{"formula": "HfZrTi2As2", "sg": "Cmcm", "xc": "r2SCAN", "average nearest-neighbor distance around Hf (CN = 5) [angstrom]": 2.771}